DFT results

r2SCAN meta-GGA predicts that an O atom (bonded to 1 In, 2 Ga and 1 Zn; to 1 In and 2 Ga without the defect; 3.38 Å from the defect) at an O vacancy holding two H (charge +2; as one H on metal and a hydroxyl; the missing O was bonded to 1 Ga and 2 Zn; nearest metals Ga at 2.1 Å, Zn at 2.2 Å, Zn at 2.5 Å, Zn at 3.3 Å and Ga at 3.9 Å) in low-density amorphous InGaZnO4 (5.53 g/cm³) (remark: such values missed their lab check; a learned potential made the glass) has an oxygen-17 quadrupolar coupling C_Q of -2.62 MHz and an EFG asymmetry parameter η of 0.84.